Calculated properties

At the level of a mean-field microkinetic model on r2SCAN+rVV10//rev-vdW-DF2 (worse than guessing on published processes), plasma-free ALD of Rh onto Rh(111) from (η5-MeC5H4)Rh(η4-1,3-C6H8), O2 and CH3OH, dosed in that order (doses: 10 Pa for 2 s then 100 Pa for 10 s then 100 Pa for 10 s, with 5 s purges, chd: 1,3-cyclohexadiene) (remark: this model missed its lab check; the model has no sink for the precursor's carbon, so any that stays limits growth; the slab's lower magnetic state isn't used; self-limited growth, with solid C favoured) shows a net GPC (Rh, 200 °C) of 1.6 atoms/nm².